Computed values

BeMg3Hg3S7 (R3m), +1.5% biaxial strain in the (0001) plane by DFT-LDA → hole effective mass m_h* harmonically averaged over directions 0.295 mₑ, strain energy per atom 2.730 meV per atom, mean in-plane normal stress in the tension-positive convention 1.368 GPa
Ga2PAs (P3m1), ε_biax = -3% in the (10-10) plane, all other strains zero by GGA-PBEsol → strain energy per atom 25.35 meV per atom, mean in-plane normal stress in the tension-positive convention -6.572 GPa
VNbAs2Cl2 (P2/m), +2% (010) biaxial strain by GGA-PBEsol (remark: doubtful: the average over energy may be far from the value at the Fermi level itself, and can even change the other way) → electronic DOS in a window of about ±0.4 eV centered on the Fermi energy 0.444 states/eV per atom
β-tin Si (I41/amd) by GGA-PBEsol → bulk modulus B_0 116 GPa [lab value: Si (Fd-3m): bulk modulus 99 GPa (experimental reference value)]
W2S3Se (P-3m1) by r2SCAN+D3(BJ) → ΔH_f -0.9 eV/atom
MgBi2TiO6 (R-3), ε_biax = +3% in the (0001) plane, all other strains zero by r2SCAN meta-GGA → calculated bandgap energy 3.0 eV
LuScFe4O8 (C2/m) by GGA-PBEsol (remark: not the ground state) → electronic DOS in a window of about ±0.4 eV centered on the Fermi energy 0.505 states/eV per atom, DOS spin polarization near E_F -56.30 %, maximum local spin moment 3.503 μB
InGa3TeSe3 (P3m1), +1% (0001) biaxial strain by HSE06 hybrid DFT → calculated bandgap energy 0.6 eV
YHf2V (Pmm2) by PET-OMat-S (machine-learned potential) (remark: without LO-TO splitting) → top zone-centre optical mode 160 1/cm
LiF (Fm-3m) by r2SCAN meta-GGA → calculated bandgap energy 10.6 eV [lab value: band gap 13.6 eV (direct, at zone centre)]
CuIn2O4 (Fd-3m) by HSE06 hybrid DFT → maximum local spin moment 0.624 μB
Al8Te4Se3S (P3m1) by vdW-DF-cx → calculated minimum direct band gap 1.128 eV